hybrid DFT (HSE06) predicts that UCs2I6 [P-3m1] (remark: doubtful: it includes the strain energy of another functional's geometry) has a heat of formation of -1.6 eV/atom.
DFT (r2SCAN) gives LiAg3Cl4 [I-42m] a conduction-band effective mass of 0.39 m_0.